First-principles data

## In2Sr8Ge in C2/m, no. 12
DFT-r2SCAN results
quadrupole coupling size (Ge): 17.6 MHz
highest NQR line (Ge): 2.87 MHz

## CuSb2Xe2F16 in P21/c, no. 14
r²SCAN+U+rVV10 results
quadrupole coupling size (Sb): 72.7 MHz
highest NQR line (Sb): 20.3 MHz
field gradient Vzz (Xe): 259 ×10²¹ V/m²
field gradient's asymmetry (Xe): 0.02
quadrupole coupling size (Xe): 714 MHz
highest NQR line (Xe): 357 MHz

## SnHgAg2Se3S in Cm, no. 8
r²SCAN+rVV10 results
quadrupole coupling size (S): 18.0 MHz
highest NQR line (S): 9.35 MHz

## Sn2CuPd4La in R-3m, no. 166
DFT-r2SCAN results
quadrupole coupling size (Cu): 0.365 MHz
highest NQR line (Cu): 0.182 MHz
field gradient Vzz (Sn): 5.65 ×10²¹ V/m²
field gradient's asymmetry (Sn): 0.00